At the DD-RSH-CAM level, KTlPb2Cl6 in R3 shows a theoretical energy gap of 4.95 eV.
According to AK13, Al2MgSe4 in Fd-3m has a theoretical energy gap of 3.08 eV.
At the HSE06 hybrid DFT level, Ag3AsSe4 in P-43m (-2.4% biaxial strain parallel to (111)) (remark: doubtful) shows a theoretical energy gap of 0.37 eV.
At the HSE06 hybrid DFT level, ZrHf2N in Cmmm (uniaxial strain ∥ [010]: +1.2%) shows a theoretical energy gap of 0.00 eV.